First-principles data

Formula & Space group & Case & Method & Remark & Result \\
\hline
Mn3GeC & I4/mcm & N substituting for C, 1 in 8 & HSE06 & doubtful: the result may owe much to the strain of another method's geometry & density of states within about 0.4 eV of the Fermi level 0.300 states/eV per atom; spin polarisation near the Fermi level -4.59 %; net spin moment of the cell 63.1 μB; largest spin moment on one atom 3.224 μB \\
Ag4In & R-3m & (10-11) surface plane, 5.1 Å thick film & PET-OMat-S (machine-learned potential) & - & surface energy 0.59 J/m2 \\
AgNiTe2 & R-3m & neutral tellurium vacancy, 28 atoms/cell & PBEsol+DMFT & - & largest lasting moment of a d shell in the paramagnet 0.168 μB; largest instantaneous moment of a d shell 1.017 μB \\
Ta5WMo4 & P4/mmm & - & SevenNet-l3i5 (machine-learned potential) & - & elastic constant C44 57.26 GPa; Poisson's ratio (Hill average) 0.394; longitudinal speed of sound in a polycrystal 4.639 km/s; transverse speed of sound in a polycrystal 1.940 km/s; elastic Debye temperature 254.3 K \\
Cd6S5Se & C222 & - & r2SCAN & - & bulk modulus 59 GPa \\
Si5C3 & P3m1 & neutral carbon self-interstitial, 32 atoms/cell & r2SCAN & - & largest shift of a host atom 0.993 Å \\
ordered In0.25Ga0.75P0.25Sb0.75 & P1 & arsenic on the antimony site (next to 3 Ga and 1 In), 1 of 12 replaced & r2SCAN & - & substitution energy -0.48 eV \\
cubic perovskite KCuF3 & - & neutral copper vacancy, 40 atoms/cell & LDA & - & density of states within about 0.4 eV of the Fermi level 0.300 states/eV per atom \\